{"formula": "reaction Si3H8* → SiH3SiH2* + SiH3* on Si-terminated IrSi(011) (axes b < a < c) precovered with 5.1 F per nm²", "case": "periodic surface cell of 1.57 square nanometres", "xc": "harmonic transition-state theory on r²SCAN+rVV10//rev-vdW-DF2", "remark": "the same calculation in rev-vdW-DF2 missed its lab check on clean surfaces' barriers; a bond is so stretched that an adsorbate may be little more than its pieces; the surface itself rearranges; only an estimate, as no saddle converged; further bonds break past the saddle", "log10 of the reverse reaction rate per site in s⁻¹ at unit coverages and 300 °C": -16.4}
{"formula": "decomposition of SiH2Cl2* into SiH2Cl* and Cl* over Si-terminated C54 TiSi2(111) with CH3CH(CH3)O preadsorbed at 4.4 × 10¹⁴ cm⁻²", "case": "periodic surface cell of 1.36 square nanometres", "xc": "harmonic transition-state theory on RPBE//rev-vdW-DF2", "remark": "the surface itself rearranges; the layer rearranges into a higher form than its reference, and a lower one may exist; the layer has a lower arrangement that the search missed; counts from the reactant's rearranged layer; the top may be too high, as its layer is in a higher form than the reactant's; the search may have missed a lower arrangement of the layer; getting through the layer probably has a higher barrier", "log10 of the reverse reaction rate per site in s⁻¹ at unit coverages and 300 °C": 8.9}
{"formula": "reaction Si2H6* → 2 SiH3* on Si-terminated PtSi(011) (axes b < a < c) precovered with 17.7 Pt per nm²", "case": "periodic surface cell of 1.58 square nanometres", "xc": "harmonic transition-state theory on r²SCAN+rVV10//rev-vdW-DF2", "remark": "the same calculation in rev-vdW-DF2 missed its lab check on clean surfaces' barriers; a bond is so stretched that an adsorbate may be little more than its pieces; only an estimate, as no saddle converged; may be too fast, as any rise to the separated fragments isn't counted; a reactant or product has no intact minimum", "log10 of the reverse reaction rate per site in s⁻¹ at unit coverages and 300 °C": -17.5}
{"formula": "reaction C2H6* → 2 CH3* on Mo/Si-terminated tetragonal MoSi2(110)", "xc": "harmonic transition-state theory on RPBE//rev-vdW-DF2", "log10 of the reverse reaction rate per site in s⁻¹ at unit coverages and 300 °C": -4.6, "log10 of the reactive sticking probability at 300 °C": -28.7}
{"formula": "reaction Cu(CH3N(CH3)CH2C(CH3)O)(dmap)* → Cu(dmap)* + CH3N(CH3)CH2C(CH3)O* on Al/Cu-terminated θ-CuAl2(101)", "case": "dmap: 1-dimethylamino-2-propoxide", "xc": "harmonic transition-state theory on RPBE//rev-vdW-DF2", "log10 of the reverse reaction rate per site in s⁻¹ at unit coverages and 300 °C": -0.3}
{"formula": "the reaction H2O* + O* → 2 OH* on Rh(100)", "xc": "harmonic transition-state theory on RPBE//rev-vdW-DF2", "remark": "a lower minimum than the products' lies just after the saddle; the saddle is mainly another motion than the bond's breaking", "log10 of the reverse reaction rate per site in s⁻¹ at unit coverages and 300 °C": 10.1}
{"formula": "scission of surface-bound W(C6H6)2 into surface-bound W(C6H6) and C6H6 on W(110)", "xc": "harmonic transition-state theory on optB88-vdW//rev-vdW-DF2", "remark": "the same calculation in rev-vdW-DF2 missed its lab check on barriers; an adsorbate's ring lies on the surface, and has nearly left its metal; the path may rise further; only an estimate, as no saddle converged", "log10 of the reverse reaction rate per site in s⁻¹ at unit coverages and 300 °C": -31.6}
{"formula": "reaction Ru(cymene)(tmm)* + O* → Ru(cyclo[C(CH(CH3)2)CHCHC(CH2)CHCH])(tmm)* + OH* on Ru(0001)", "case": "cymene: p-cymene, tmm: trimethylenemethane", "xc": "harmonic transition-state theory on rev-vdW-DF2", "remark": "this method missed its lab check on barriers; an adsorbate's ring lies on the surface, and has nearly left its metal", "log10 of the reverse reaction rate per site in s⁻¹ at unit coverages and 300 °C": -21.8}
{"formula": "F loss from SiF4* to give SiF3* and F* on the Si-terminated (10-12) facet of NbSi2 already carrying 5.2 Cl adatoms per nm²", "case": "periodic surface cell of 1.53 square nanometres", "xc": "harmonic transition-state theory on RPBE//rev-vdW-DF2", "log10 of the reverse reaction rate per site in s⁻¹ at unit coverages and 300 °C": -2.5, "log10 of the reactive sticking probability at 300 °C, assuming no blocking by the layer": -17.4}
{"formula": "the reaction SiCl2F2* → SiClF2* + Cl* on Co/Si-terminated CoSi2(110)", "xc": "harmonic transition-state theory on RPBE//rev-vdW-DF2", "log10 of the reverse reaction rate per site in s⁻¹ at unit coverages and 300 °C": 0.7, "log10 of the reactive sticking probability at 300 °C": -14.0}
{"formula": "elementary step MoF6* → MoF5* + F* on F-covered Mo(110) with 10.7 preadsorbed F atoms per nm²", "case": "periodic surface cell of 1.12 square nanometres", "xc": "harmonic transition-state theory on RPBE//rev-vdW-DF2", "remark": "the layer rearranges into a higher form than its reference, and a lower one may exist; an adsorbed state may be short-lived; it may split as it lands; the layer has a lower arrangement that the search missed; DFT didn't follow the whole path", "log10 of the reverse reaction rate per site in s⁻¹ at unit coverages and 300 °C": 5.6}
{"formula": "reaction SiCl* → Cl* + Si* on Ni-terminated δ-Ni2Si(100) (axes b < a < c) precovered with 15.3 Si per nm²", "case": "periodic surface cell of 1.05 square nanometres", "xc": "harmonic transition-state theory on RPBE//rev-vdW-DF2", "remark": "the barrier may be too high, as the path starts above the reactants' lowest state", "log10 of the reverse reaction rate per site in s⁻¹ at unit coverages and 300 °C": 4.3}